Calculated properties

1. Al2O3 (P21/c), P substituting for O (site 1 of 3), 4.17% P: DFT-PBEsol (remark: doubtful: the moment doesn't fit the electron count, so bands are partly filled on this k-mesh) net magnetic moment of the simulation cell (spin only) 0.625 Bohr magnetons, largest local spin magnetic moment μ_spin 0.238 Bohr magnetons
2. wurtzite magnesium telluride (No. 186), substitutional P impurity at the Mg site (P(Mg)), 1 in 24: DFT-PBEsol net magnetic moment of the simulation cell (spin only) 1 Bohr magnetons, largest local spin magnetic moment μ_spin 0.445 Bohr magnetons
3. SrCu2SiS4 (I-42m), In substituting for Si, 1 in 4: DFT-PBEsol (remark: doubtful: the moment doesn't fit the electron count, so bands are partly filled on this k-mesh) net magnetic moment of the simulation cell (spin only) 0.863 Bohr magnetons, largest local spin magnetic moment μ_spin 0.055 Bohr magnetons
4. Rb2PdCl4F2 (C2/m), Co substituting for Pd, 1 in 4: DFT-r2SCAN net magnetic moment of the simulation cell (spin only) 5 Bohr magnetons, largest local spin magnetic moment μ_spin 3.193 Bohr magnetons
5. AgCu2PS4 (No. 31), substitutional Pd impurity at the Cu site (Pd(Cu)), 1 in 8: DFT-PBEsol (remark: doubtful) net magnetic moment of the simulation cell (spin only) 0.447 Bohr magnetons, largest local spin magnetic moment μ_spin 0.147 Bohr magnetons
6. KCdN3O6 (R3), neutral N vacancy, 33-atom cell: DFT-PBEsol net magnetic moment of the simulation cell (spin only) 1 Bohr magnetons, largest local spin magnetic moment μ_spin 0.356 Bohr magnetons
7. alpha-quartz germanium dioxide, substitutional Rh impurity at the Ge site (Rh(Ge)), 16.7% Rh: r2SCAN+SOC net magnetic moment of the simulation cell (spin only) 0.994 Bohr magnetons, largest local spin magnetic moment μ_spin 0.623 Bohr magnetons, maximum absolute site-resolved orbital moment m_orb 0.012 Bohr magnetons
8. PtTeCl2 (No. 11), substitutional Se impurity at the Cl site (Se(Cl)) (1-fold site), 1 in 16: r2SCAN+rVV10 net magnetic moment of the simulation cell (spin only) 1 Bohr magnetons, largest local spin magnetic moment μ_spin 0.411 Bohr magnetons
9. K2Na3AuO4 (No. 12), neutral interstitial K (K(i)), 30-atom cell: DFT-PBEsol net magnetic moment of the simulation cell (spin only) 0.973 Bohr magnetons, largest local spin magnetic moment μ_spin 0.368 Bohr magnetons
10. nevskite (bismuth monoselenide) (No. 164), substitutional vanadium impurity at the Bi site (site 1 of 3), 1 in 18: DFT (LDA) (remark: doubtful: the moment doesn't fit the electron count, so bands are partly filled on this k-mesh) net magnetic moment of the simulation cell (spin only) 2.302 Bohr magnetons, largest local spin magnetic moment μ_spin 2.261 Bohr magnetons
11. TiRuO3 (No. 148), neutral B at an interstitial site (B(i)), 40-atom cell: DFT (LDA) (remark: doubtful: a missing or small moment may come from starting with too little spin, or none) net magnetic moment of the simulation cell (spin only) 0.001 Bohr magnetons, largest local spin magnetic moment μ_spin 0.000 Bohr magnetons
12. InCr3VTe8 (No. 160), neutral Cr antisite on the Te site (Cr(Te)) (next to 2 Cr and 1 V), 26-atom cell: HISS net magnetic moment of the simulation cell (spin only) 28 Bohr magnetons, largest local spin magnetic moment μ_spin 3.966 Bohr magnetons
13. α-mercury sulfide, substitutional Re impurity at the Hg site (Re(Hg)), 1 in 12: vdW-DF-cx net magnetic moment of the simulation cell (spin only) 1.074 Bohr magnetons, largest local spin magnetic moment μ_spin 0.795 Bohr magnetons
14. Sr2Fe3O3Se2 (No. 55), substitutional As impurity at the Se site (As(Se)), 1 in 8: DFT-HSE06 net magnetic moment of the simulation cell (spin only) 49 Bohr magnetons, largest local spin magnetic moment μ_spin 3.840 Bohr magnetons
15. La2Cd2PSbO2 (No. 99), substitutional Sn impurity at the Sb site (Sn(Sb)), 1 in 4: r2SCAN+D3(BJ)-ATM (remark: doubtful) net magnetic moment of the simulation cell (spin only) 0.333 Bohr magnetons, largest local spin magnetic moment μ_spin 0.060 Bohr magnetons
16. YLuTa2O8 (No. 5), substitutional Mo impurity at the Ta site (Mo(Ta)) (site 1 of 2), 1 in 4: DFT-PBEsol net magnetic moment of the simulation cell (spin only) 1 Bohr magnetons, largest local spin magnetic moment μ_spin 0.751 Bohr magnetons